Within DFT (r2SCAN), ScZr₂Co₃ (P4/mmm) is found to have a states at the Fermi level per eV per atom of its element (Sc 3d) of 0.33, a states at the Fermi level per eV per atom of its element (Zr 4d) of 0.50 and a states at the Fermi level per eV per atom of its element (Co 3d) of 0.17. Within DFT (r2SCAN), Pt₁₂AuSb₃ (P4/mmm) is found to have a states at the Fermi level per eV per atom of its element (Pt 5d) of 0.46, a states at the Fermi level per eV per atom of its element (Au 5d) of 0.12, a states at the Fermi level per eV per atom of its element (Sb 5s) of 0.023 and a states at the Fermi level per eV per atom of its element (Sb 5p) of 0.13. YRh₂ (P6₃/mmc) was studied in DFT (r2SCAN), where its states at the Fermi level per eV per atom of its element (Y 4d) equals 0.25 and its states at the Fermi level per eV per atom of its element (Rh 4d) equals 0.70. Within DFT (r2SCAN), Sc₅HfAl₂ (Pbam) is found to have a states at the Fermi level per eV per atom of its element (Sc 3d) of 0.88, a states at the Fermi level per eV per atom of its element (Hf 5d) of 0.93 and a states at the Fermi level per eV per atom of its element (Al 3p) of 0.18. Within DFT (r2SCAN), RuAu₃Zn₆ (P2₁/m) is found to have a states at the Fermi level per eV per atom of its element (Ru 4d) of 0.84, a states at the Fermi level per eV per atom of its element (Au 5d) of 0.071 and a states at the Fermi level per eV per atom of its element (Zn 3d) of 0.007. Within DFT (r2SCAN), BaHg₂Tl₂ (P4₂/mnm) is found to have a states at the Fermi level per eV per atom of its element (Ba 5d) of 0.61, a states at the Fermi level per eV per atom of its element (Hg 5d) of 0.011, a states at the Fermi level per eV per atom of its element (Tl 6s) of 0.052 and a states at the Fermi level per eV per atom of its element (Tl 6p) of 0.41. Within DFT (r2SCAN), Zr₂PdGa₃ (P6₃/mmc) is found to have a states at the Fermi level per eV per atom of its element (Zr 4d) of 0.80, a states at the Fermi level per eV per atom of its element (Pd 4d) of 0.27, a states at the Fermi level per eV per atom of its element (Ga 4s) of 0.023 and a states at the Fermi level per eV per atom of its element (Ga 4p) of 0.15. CsZn₂MnI₈ (R3̄) was studied in r2SCAN+U+rVV10, where its states at the Fermi level per eV per atom of its element (Zn 3d) equals 0.044, its states at the Fermi level per eV per atom of its element (Mn 3d) equals 0.26 and its states at the Fermi level per eV per atom of its element (I 5p) equals 1.17. RuRhIn₂ (Fm3̄m) was studied in DFT (r2SCAN), where its states at the Fermi level per eV per atom of its element (Ru 4d) equals 0.67, its states at the Fermi level per eV per atom of its element (Rh 4d) equals 0.32, its states at the Fermi level per eV per atom of its element (In 5s) equals 0.007 and its states at the Fermi level per eV per atom of its element (In 5p) equals 0.098. LaTiSb₃ (Pbcm) was studied in r2SCAN+rVV10, where its states at the Fermi level per eV per atom of its element (La 5d) equals 0.28, its states at the Fermi level per eV per atom of its element (La 4f) equals 0.081, its states at the Fermi level per eV per atom of its element (Ti 3d) equals 0.80, its states at the Fermi level per eV per atom of its element (Sb 5s) equals 0.026 and its states at the Fermi level per eV per atom of its element (Sb 5p) equals 0.26. Within DFT (r2SCAN), Pt4Cu5Ge (P-1) is found to have a states at the Fermi level per eV per atom of its element (Pt 5d) of 0.24, a states at the Fermi level per eV per atom of its element (Cu 3d) of 0.13, a states at the Fermi level per eV per atom of its element (Ge 4s) of 0.070 and a states at the Fermi level per eV per atom of its element (Ge 4p) of 0.27. Within DFT (r2SCAN), VFe₂Pd₈ (C2/m) is found to have a states at the Fermi level per eV per atom of its element (V 3d) of 1.56, a states at the Fermi level per eV per atom of its element (Fe 3d) of 0.70 and a states at the Fermi level per eV per atom of its element (Pd 4d) of 0.32. Y2Ti4Ga3C3 (C2/c) was studied in DFT (r2SCAN), where its states at the Fermi level per eV per atom of its element (Y 4d) equals 0.40, its states at the Fermi level per eV per atom of its element (Ti 3d) equals 0.64, its states at the Fermi level per eV per atom of its element (Ga 4s) equals 0.014, its states at the Fermi level per eV per atom of its element (Ga 4p) equals 0.15 and its states at the Fermi level per eV per atom of its element (C 2p) equals 0.060. Within DFT (r2SCAN), YRh4Sn (F-43m) is found to have a states at the Fermi level per eV per atom of its element (Y 4d) of 0.24, a states at the Fermi level per eV per atom of its element (Rh 4d) of 0.97, a states at the Fermi level per eV per atom of its element (Sn 5s) of 0.16 and a states at the Fermi level per eV per atom of its element (Sn 5p) of 0.14. Within DFT (r2SCAN), Ca2Zn4Ge3Si (P-4m2) is found to have a states at the Fermi level per eV per atom of its element (Ca 3d) of 0.13, a states at the Fermi level per eV per atom of its element (Zn 3d) of 0.012, a states at the Fermi level per eV per atom of its element (Ge 4s) of 0.025, a states at the Fermi level per eV per atom of its element (Ge 4p) of 0.31 and a states at the Fermi level per eV per atom of its element (Si 3p) of 0.28. Within DFT (r2SCAN), NaMo₃S₃ (P6₃/m) is found to have a states at the Fermi level per eV per atom of its element (Mo 4d) of 0.016 and a states at the Fermi level per eV per atom of its element (S 3p) of 0.002. ErCo₆Ge₆ (P6/mmm) was studied in DFT (r2SCAN), where its states at the Fermi level per eV per atom of its element (Er 5d) equals 0.16, its states at the Fermi level per eV per atom of its element (Co 3d) equals 0.36, its states at the Fermi level per eV per atom of its element (Ge 4s) equals 0.009 and its states at the Fermi level per eV per atom of its element (Ge 4p) equals 0.095. Within DFT (r2SCAN), Mg₃Pt₂Au (P4/mmm) is found to have a states at the Fermi level per eV per atom of its element (Pt 5d) of 0.14 and a states at the Fermi level per eV per atom of its element (Au 5d) of 0.054. Within DFT (r2SCAN), Zr₂FeNiIr₂Al₂ (P4̄m2) is found to have a states at the Fermi level per eV per atom of its element (Zr 4d) of 0.29, a states at the Fermi level per eV per atom of its element (Fe 3d) of 0.68, a states at the Fermi level per eV per atom of its element (Ni 3d) of 0.66, a states at the Fermi level per eV per atom of its element (Ir 5d) of 0.30 and a states at the Fermi level per eV per atom of its element (Al 3p) of 0.22. Within DFT (r2SCAN), LaCoGa₂ (Cmcm) is found to have a states at the Fermi level per eV per atom of its element (La 5d) of 0.62, a states at the Fermi level per eV per atom of its element (La 4f) of 0.068, a states at the Fermi level per eV per atom of its element (Co 3d) of 0.74, a states at the Fermi level per eV per atom of its element (Ga 4s) of 0.046 and a states at the Fermi level per eV per atom of its element (Ga 4p) of 0.32. Within r2SCAN+rVV10, Sc₅Bi₄Te (I4/m) is found to have a states at the Fermi level per eV per atom of its element (Sc 3d) of 0.48, a states at the Fermi level per eV per atom of its element (Bi 6s) of 0.002, a states at the Fermi level per eV per atom of its element (Bi 6p) of 0.069, a states at the Fermi level per eV per atom of its element (Te 5s) of 0.001 and a states at the Fermi level per eV per atom of its element (Te 5p) of 0.040. PtCu₆Ga₂ (C2/c) was studied in DFT (r2SCAN), where its states at the Fermi level per eV per atom of its element (Pt 5d) equals 0.24, its states at the Fermi level per eV per atom of its element (Cu 3d) equals 0.10, its states at the Fermi level per eV per atom of its element (Ga 4s) equals 0.11 and its states at the Fermi level per eV per atom of its element (Ga 4p) equals 0.35. Within DFT (r2SCAN), LaNiCuP2 (I-4m2) is found to have a states at the Fermi level per eV per atom of its element (La 5d) of 0.42, a states at the Fermi level per eV per atom of its element (La 4f) of 0.12, a states at the Fermi level per eV per atom of its element (Ni 3d) of 0.67, a states at the Fermi level per eV per atom of its element (Cu 3d) of 0.13 and a states at the Fermi level per eV per atom of its element (P 3p) of 0.41. Within DFT (r2SCAN), Sc₄Nb₂Sn₃C₃ (C2/c) is found to have a states at the Fermi level per eV per atom of its element (Sc 3d) of 0.43, a states at the Fermi level per eV per atom of its element (Nb 4d) of 0.77, a states at the Fermi level per eV per atom of its element (Sn 5s) of 0.026, a states at the Fermi level per eV per atom of its element (Sn 5p) of 0.23 and a states at the Fermi level per eV per atom of its element (C 2p) of 0.095. Within DFT (r2SCAN), Sc₂BiS (R3m) is found to have a states at the Fermi level per eV per atom of its element (Sc 3d) of 1.09, a states at the Fermi level per eV per atom of its element (Bi 6s) of 0.009, a states at the Fermi level per eV per atom of its element (Bi 6p) of 0.52 and a states at the Fermi level per eV per atom of its element (S 3p) of 0.046. Pd₄Au₅Ga (C2/m) was studied in DFT (r2SCAN), where its states at the Fermi level per eV per atom of its element (Pd 4d) equals 0.24, its states at the Fermi level per eV per atom of its element (Au 5d) equals 0.10, its states at the Fermi level per eV per atom of its element (Ga 4s) equals 0.12 and its states at the Fermi level per eV per atom of its element (Ga 4p) equals 0.29. SrAu4Bi (F-43m) was studied in DFT (r2SCAN), where its states at the Fermi level per eV per atom of its element (Sr 4d) equals 0.21, its states at the Fermi level per eV per atom of its element (Au 5d) equals 0.067, its states at the Fermi level per eV per atom of its element (Bi 6s) equals 0.062 and its states at the Fermi level per eV per atom of its element (Bi 6p) equals 0.64. YAu₂Ga (P6₃/mmc) was studied in DFT (r2SCAN), where its states at the Fermi level per eV per atom of its element (Y 4d) equals 0.73, its states at the Fermi level per eV per atom of its element (Au 5d) equals 0.13, its states at the Fermi level per eV per atom of its element (Ga 4s) equals 0.051 and its states at the Fermi level per eV per atom of its element (Ga 4p) equals 0.62. Within DFT (r2SCAN), TiCuIn₂ (P4/mmm) is found to have a states at the Fermi level per eV per atom of its element (Ti 3d) of 1.11, a states at the Fermi level per eV per atom of its element (Cu 3d) of 0.092, a states at the Fermi level per eV per atom of its element (In 5s) of 0.014 and a states at the Fermi level per eV per atom of its element (In 5p) of 0.16. Within DFT (r2SCAN), Ca₆Ni₂Sn (Immm) is found to have a states at the Fermi level per eV per atom of its element (Ca 3d) of 0.33, a states at the Fermi level per eV per atom of its element (Ni 3d) of 0.33, a states at the Fermi level per eV per atom of its element (Sn 5s) of 0.015 and a states at the Fermi level per eV per atom of its element (Sn 5p) of 0.30. Within DFT (r2SCAN), YPt7Sn2P2 (I4/mmm) is found to have a states at the Fermi level per eV per atom of its element (Y 4d) of 0.12, a states at the Fermi level per eV per atom of its element (Pt 5d) of 0.18, a states at the Fermi level per eV per atom of its element (Sn 5s) of 0.082, a states at the Fermi level per eV per atom of its element (Sn 5p) of 0.41 and a states at the Fermi level per eV per atom of its element (P 3p) of 0.29. Within DFT (r2SCAN), CaLa2Co4Ga2 (C2/m) is found to have a states at the Fermi level per eV per atom of its element (Ca 3d) of 0.14, a states at the Fermi level per eV per atom of its element (La 5d) of 0.42, a states at the Fermi level per eV per atom of its element (La 4f) of 0.056, a states at the Fermi level per eV per atom of its element (Co 3d) of 0.40, a states at the Fermi level per eV per atom of its element (Ga 4s) of 0.023 and a states at the Fermi level per eV per atom of its element (Ga 4p) of 0.37.